ωB97X-D3(BJ) gives gaseous V(SiH3)3⁻ (quartet, anion of: tris(silyl)vanadium) a center-to-ligand d_min(V–Si) of 2.555 Å, a largest V–Si separation between centre and ligand of 2.644 Å, a θ_min(Si–V–Si) of 99 ° and a max. bond angle Si-V-Si of 156 °.